Computed values

When HfI4 adsorbed on a full inhibitor layer of bis(dimethylamino)dimethylsilane (bound by SiMe2(NMe2)2 + H* → SiC4H12N* + C2H7N; 2.1 per nm²), less one molecule per cell, on non-crystalline SiO2 with 4.1 surface OH groups per square nanometer (A = 1.45 nm² per cell) is calculated with HSE06-D3(BJ)//r2SCAN+rVV10 (remark: not checked against measurements; one patch of a glass that a learned potential made; the reference layer relaxed to a lower form; the slab has a lower form), the molecular adsorption energy (negative if bound) is -1.12 eV.
When the gas-phase reaction cyclo[C(CH3)(SiH3)CHCHCHCH] → cyclo[C(SiH3)CHCHCHCH] + CH3 is calculated with a collision-limit estimate on CCSD(T)//PBE0-D3(BJ) with Lindemann falloff (remark: not checked against measurements), the log10 of an upper bound on the rate constant in s⁻¹ (300 °C, in 100 Pa of N2) is -7.9.
We ran harmonic transition-state theory on rev-vdW-DF2 on the reaction AlH3(N(CH3)3)* → AlH2(N(CH3)3)* + H* on Al-terminated θ-CuAl2(001) precovered with 8.2 Cl per nm² (in-plane cell area 1.46 nm²) (remark: this method missed its lab check on clean surfaces' barriers; the saddle has no imaginary mode on a rigid slab; the surface itself rearranges; the layer rearranges into a higher form than its reference, and a lower one may exist; any barrier to entering the layer is left out; may be too fast, as any rise to the separated fragments isn't counted) and found that its log10 of the reaction probability per collision from the gas (300 °C, if the layer doesn't block it) is 0.0.
We ran PBE0-D3(BJ)//ωB97X-D3(BJ) on the dissociative attachment of a free electron to SnHI3 (gas phase, products SnHI2⁻ and I) (remark: not checked against measurements) and found that its thermochemical threshold energy at 0 K is -0.78 eV.
We ran LC-ωPBE-D3(BJ)/SMD//B3LYP-D4 on the oxidative reaction of CH3C(O)OOH with the Ge–Ge linkage of GeH(GeH3)F–GeH3 (a molecular model of germanium) in aqueous medium (explicit solvation by 3 extra waters, 1 molar etchant, oxidation in more than one elementary step) (remark: this method missed its lab check; the change with temperature is unreliable; ωB97M-V's barriers for Ge and SiGe are far above those from measured etch rates) and found that its log10 of the Eyring rate per bond in s⁻¹ (80 °C, 1 mol/L of etchant) is -9.5.
When the H(i)-N(Te) associate in zinc telluride (ZnTe) (charge 0, C3v symmetry, local vibrational mode: the highest of 5, mainly a stretch of N-H) is calculated with PBEsol at r2SCAN's lattice, the harmonic wavenumber (64-site cell, one k-point) is 3275 cm-1.
We ran rev-vdW-DF2 on r2SCAN+rVV10 geometries on the reaction Si-H + HCl → Si-Cl + H2 of one molecule with one Si-H bond in a-SiCN:H with 39 at.% H (modeled as Si36N22C28H54) (minimum encountered when sampling such bonds) (remark: barely checked against measurements; the glass is a bond-switching model; probably about 0.2 eV too low, to judge by coupled cluster on molecules) and found that its transition-state energy (relative to the free gas and the empty glass) is 0.51 eV.
When the etch step (*Si)SiF3 + HF(g) + HF(g) → *SiH + HF(g) + SiF4(g) (HF breaking the last Si-Si back bond, with a second HF as the proton's relay; once the site has reacted with 2 HF) on Si(110), with one H on each top Si atom (1.25 nm² cell) is calculated with r2SCAN+rVV10 (remark: not checked against measurements), the co-adsorption energy of both molecules before reaction (negative if bound) is -0.66 eV.
We ran PBE0-D3(BJ)//ωB97X-D3(BJ) on the gas-phase dissociative electron attachment e⁻ + AlMeCl2 → AlCl2⁻ + CH3 (remark: not checked against measurements) and found that its thermochemical threshold energy at 0 K is 1.21 eV.
When monoclinic Hf0.5Zr0.5O2 (P21/c) (εxx = εyy = +1% referred to the polar phase's (111) plane, this phase's own lowest-energy orientation, one SQS realization, Hf16Zr16O64) is calculated with r²SCAN (remark: not checked against measurements), the energy relative to the polar Pca21 film is 20.4 meV per formula unit.
When an N atom (in C4H12NSi; bonded to 2 C and Si, and to Ti of the surface) of the adsorbed product of the step SiMe2(NMe2)2 → SiMe2(NMe2)* + NMe2* on pristine TiN(100) (adsorption density 0.86 nm⁻²) is calculated with r2SCAN ΔSCF on r2SCAN+rVV10 geometries (remark: not checked against measurements; the product may have lower forms; the hole is probably overscreened in this small cell), the core-level N 1s binding-energy shift (relative to N bonded to 2 C and Si in gaseous SiMe2(NMe2)2, after adding the adsorbate-free surface's work function) is -1.44 eV and the final-state (screening) part of the N 1s shift (relative to N bonded to 2 C and Si in gaseous SiMe2(NMe2)2, after adding the adsorbate-free surface's work function) is -2.15 eV.
We ran TASK on r2SCAN geometries on InP (F-43m) with C replacing 3.7% of the P atoms (7.3×10²⁰ cm⁻³) (without spin-orbit coupling, r2SCAN+rVV10 cell size and shape kept as before doping, periodically spaced neutral dopants) (remark: not checked against measurements) and found that its shift of the valence band edge on doping (aligned at the host's cores) is 0.056 eV, its spectral weight kept by the valence band edge is 98 %, its share of the valence band edge on C is 3.4 %, its shift of the conduction band edge on doping (aligned at the host's cores) is -0.165 eV, its spectral weight kept by the conduction band edge is 84 % and its share of the conduction band edge on C is 5.9 %.
When MoOBr4 adsorbed on Si-terminated hexagonal MoSi2(10-11) is calculated with RPBE//rev-vdW-DF2 (remark: the same calculation in rev-vdW-DF2 missed its lab check; the surface itself rearranges), the adsorption energy (negative if bound) is -1.50 eV and the formation energy (against Mo(s), HBr(g), H2O(g) and H2(g)) is -2.45 eV.
We ran a collision-limit estimate on ωB97M-V//PBE0-D3(BJ) on the gas-phase reaction Ru(allyl)2(CO)2 → Ru(allyl)2(CO) + CO (remark: not checked against measurements) and found that its log10 of an upper bound on the high-pressure rate constant in s⁻¹ (200 °C) is 1.7, its log10 of an upper bound on the high-pressure rate constant in s⁻¹ (300 °C) is 4.6 and its log10 of an upper bound on the high-pressure rate constant in s⁻¹ (400 °C) is 6.6.
When Lu2Au2In (P4/mbm) (r2SCAN structure) is calculated with r2SCAN + SOC + Boltzmann transport with a constant mean free path (remark: not checked against measurements), the transverse orbital magnetoresistance Δρ/ρ (averaged over three axes, with field times mean free path at 100 T nm) is 2.9 %, the transverse orbital magnetoresistance Δρ/ρ (averaged over three axes, with field times mean free path at 1000 T nm) is 60 %, the longitudinal orbital magnetoresistance Δρ/ρ (averaged over three axes, with field times mean free path at 100 T nm) is 1.6 % and the longitudinal orbital magnetoresistance Δρ/ρ (averaged over three axes, with field times mean free path at 1000 T nm) is 23 %.
When a pseudomorphic Ni overlayer on Ir(100) (3-monolayer film) is calculated with r2SCAN+rVV10, the work function is 4.73 eV, the shortest distance from the first layer to substrate Ir is 2.57 Å, the Bader charge per atom of the first layer is 0.14 e, the magnitude of the top layer's Hirshfeld spin moment per atom is 0.86 μB and the top layer's d-band centre relative to the Fermi level is -1.57 eV.
When the point defect Nb(Si) in 4H-silicon carbide (P6_3mc, #186) (4H, Si(k) site, q = +1, defect concentration 1×10²⁰ cm⁻³, free-carrier scattering neglected, directionally averaged) is calculated with PBEsol (partly with r2SCAN force constants) + T-matrix and Boltzmann transport (remark: the same calculation in r2SCAN missed its lab check on dopants that give free carriers; the defect's scattering is probably a little low; from a small supercell, whose images affect the defect strongly), the lattice thermal conductivity at 300 K (with only the defect's force-constant change) is 248 W/(m K).
When the reaction AlH* + 2 F* → Al vacancy + AlHF2(g) at a top Al atom (originally bonded to 3 O and 3 F) on fluorinated α-Al2O3(0001), with 15.3 F per nm² (1.37 nm² cell) is calculated with rev-vdW-DF2//r2SCAN+rVV10 (remark: not checked against measurements), the desorption energy of the etch product is 3.53 eV.
We ran LAK + Landauer transport on Zn at the symmetric tilt GB in hcp Ru with boundary plane (10-12) and tilt axis [1-210] (on Ru sites, solute coverage 1.46 atoms/nm²) (remark: the same calculation in r2SCAN missed its lab check on pure metals' clean boundaries; may not be converged) and found that its specific resistance added to the clean boundary's is 0.011 fΩ m², its specific resistance is 0.561 fΩ m², its mean electron reflection probability is 49.5 % and its Landauer conductance per area is 0.8828 ×10¹⁵ S/m².
When the point defect Ru(Te) in α-tellurium dioxide is calculated with r²SCAN (remark: this charge state isn't settled), the distance from the Ru atom to its nearest neighbour, O (charge -4) is 2.03 Å and the displacement of the Ru atom from the lattice site (charge -4) is 0.21 Å.
When the gas-phase EI fragmentation Cr(OH) + e⁻ → [OH]⁺ + Cr + 2e⁻ is calculated with ωB97M-V//ωB97X-D3(BJ) (remark: not checked against measurements), the thermochemical threshold energy at 0 K is 16.62 eV.
We ran RPBE on tantalum impurity at the CSL Σ3 (112)[1-10] symmetric tilt boundary in face-centred cubic copper (solute coverage of one atom per 0.63 nm²) (remark: only its sign in r2SCAN was checked against measurements) and found that its Rice-Wang change in the work of separation per solute atom (negative if embrittling) (solute at its most stable site on either fracture surface) is 0.11 eV.
When RuCl2(CO) on Al-terminated RuAl(100) is calculated with rev-vdW-DF2, the net Bader charge on the adsorbate is -2.89 e, the work function change on adsorption (one adsorbate per 1.07 nm²) is 1.25 eV and the highest harmonic wavenumber of the adsorbate is 1531 cm-1.
We ran transition-state theory on rev-vdW-DF2//r2SCAN+rVV10 on the reaction O-H* + HfI4 → O-HfI3* + HI on non-crystalline TiO2 with 4.1 surface OH groups per square nanometer (surface cell area 1.46 nm², p = 10 Pa) (remark: this method missed its lab check on sticking probabilities; one patch of a glass that a learned potential made) and found that its Arrhenius activation energy of the reaction from the adsorbed state (250 °C) is 0.40 eV, its log10 of the rate constant of the reaction from the adsorbed state in s⁻¹ (250 °C) is 9.0, its log10 of the reverse rate constant in s⁻¹ (250 °C) is 10.8 and its log10 of the reaction probability per collision (250 °C) is 0.0.